According to HSEsol, cobalt triantimonide skutterudite has a bulk modulus of 103 GPa. In experiments on it, the bulk modulus is 84 GPa (skutterudite).
At the B3LYP, Reuss's bound, as under hydrostatic pressure level, orthorhombic BaV$_{2}$O$_{6}$·H$_{2}$O (space group P2$_{1}$2$_{1}$2$_{1}$) (remark: it relaxed far from the starting structure) shows a bulk modulus of 16 GPa.